1. AlAgCOCl$_{4}$ (space group P$\bar{1}$, triclinic): HSE06+D3(BJ) G$_{H}$ 4.72 GPa, Young's modulus (Voigt–Reuss–Hill average) 12.21 GPa, highest zone-center phonon frequency of the computed cell 2271 cm-1, ν$_{H}$ 0.294
2. LiBaAlSb2 (space group I-4m2): PET-OMat-S (machine-learned potential) G$_{H}$ 17.27 GPa, Young's modulus (Voigt–Reuss–Hill average) 44.62 GPa, C11 70.69 GPa, C12 14.71 GPa, C13 22.86 GPa, C33 58.68 GPa
3. ZnPt$_{2}$Hf (space group P4/mmm, tetragonal): PET-MAD-S 1.6 (machine-learned potential) G$_{H}$ 56.98 GPa, Young's modulus (Voigt–Reuss–Hill average) 154.8 GPa, C11 245.0 GPa, C12 128.6 GPa, C13 158.8 GPa, C33 266.7 GPa
4. rock-salt CaSe (space group Fm-3m): PET-OMAD-S (machine-learned potential) G$_{H}$ 32.33 GPa, Young's modulus (Voigt–Reuss–Hill average) 79.14 GPa, C11 111.2 GPa, C12 16.01 GPa, C44 24.83 GPa, highest zone-center phonon frequency of the computed cell 191.7 cm-1
5. CdCu$_{2}$GeTe$_{2}$Se$_{2}$ (space group C2, monoclinic): PET-OMAD-S (machine-learned potential) G$_{H}$ 20.44 GPa, Young's modulus (Voigt–Reuss–Hill average) 54.71 GPa, ν$_{H}$ 0.338, polycrystalline P-wave velocity 3.742 km/s, v$_{t}$ (polycrystal) 1.851 km/s, Debye temperature from elastic constants 210.9 K
6. Ba2Bi2O2Se3 (space group C2/m): MACE-MPA-0 (machine-learned potential) G$_{H}$ 19.56 GPa, Young's modulus (Voigt–Reuss–Hill average) 49.80 GPa, ν$_{H}$ 0.273, polycrystalline P-wave velocity 3.126 km/s, v$_{t}$ (polycrystal) 1.747 km/s, Debye temperature from elastic constants 191.4 K
7. ZnCd$_{6}$S$_{2}$Se$_{5}$ (space group R3m, rhombohedral): PET-OMAD-S (machine-learned potential) G$_{H}$ 16.16 GPa, Young's modulus (Voigt–Reuss–Hill average) 44.12 GPa, C11 80.02 GPa, C12 42.87 GPa, C13 38.74 GPa, C33 89.49 GPa
8. Li$_{2}$K$_{3}$I$_{5}$ (space group Imm2, orthorhombic): MACE-MPA-0 (machine-learned potential) G$_{H}$ 4.69 GPa, Young's modulus (Voigt–Reuss–Hill average) 12.34 GPa, ν$_{H}$ 0.314, polycrystalline P-wave velocity 2.372 km/s, v$_{t}$ (polycrystal) 1.234 km/s, Debye temperature from elastic constants 119.0 K